DFT results

Q: What does r2SCAN give for La2GaAl in P4/mmm?
A: The distance between the nearest lanthanum and gallium atoms is 3.27 Å and the distance between the nearest lanthanum and aluminum atoms is 3.30 Å.

Task: estimate the r2SCAN+rVV10 result for CHF2KO4S2 in #14.
Answer: S 3p PDOS per atom integrated over occupied states 1.5, barycentre of the filled part of the S 3p band referenced to the valence band edge Ev -7.35 eV, O 2p PDOS per atom integrated over occupied states 4.8, barycentre of the filled part of the O 2p band referenced to the valence band edge Ev -3.50 eV, F 2p PDOS per atom integrated over occupied states 5.4 and barycentre of the filled part of the F 2p band referenced to the valence band edge Ev -5.43 eV

Task: estimate the r2SCAN+rVV10 shifted to the HSE06 gap result for C15H17Cl2NO2 in #2.
Answer: long-wavelength refractive index 1.70, ε∞ 2.88, n(589 nm) 1.73, static electronic birefringence 0.225, optical birefringence at 589 nm 0.250 and Vd 31

Task: estimate the r2SCAN+rVV10 shifted to the HSE06 gap result for C11H9FN2O2 in P-1.
Answer: real part of the refractive index at 589 nm with the electric field 38° off the a axis 1.68, RI at 589 nm (close to the ab-plane normal) 1.72 and n(589 nm) at 31° from the b axis 2.01

Task: estimate the r2SCAN result for Ca3NiIn3Sn2 in P-62m.
Answer: density of states at the Fermi energy including spin-orbit interaction 0.28 per eV per atom

Task: estimate the r2SCAN + SOC result for magnesium thiogallate in #82.
Answer: SO split-off energy 0.078 eV, VB spin splitting 7 meV, valence-band spin-splitting constant 0.14 eV Å and spin-splitting energy ΔE (CB) 0.00 meV

Task: estimate the r2SCAN result for Ti2Se in #58 (remark: metallic, and in good metals electrons carry most of the heat).
Answer: Pugh's ductility index (B/G) 1.75, longitudinal sound velocity 6.28 km/s, transverse wave speed cT 3.58 km/s, mean acoustic wave velocity 3.97 km/s, θD 467 K and κ_min 1.2 W/m-K

Q: What does r2SCAN+U+rVV10 shifted to the HSE06 gap give for Cs3MnBr7 in #127?
A: The long-wavelength refractive index is 2.21, the ε∞ is 4.87, the n(589 nm) is 1.82, the static electronic birefringence is 0.044, the optical birefringence at 589 nm is 0.699 and the threshold energy for direct absorption of 1 per micrometer is 1.22 eV.